formula	method	remark	migration energy of the Si–vacancy pair on W sites along [001] [eV]	Em^[15̄0] (Si interstitial/interstitialcy) [eV]
Si diffusion along the W Σ13(510)[001] symmetric tilt GB (bcc)	RPBE	the same calculation in r2SCAN missed its lab check; may depend on the cell's width	2.18	4.90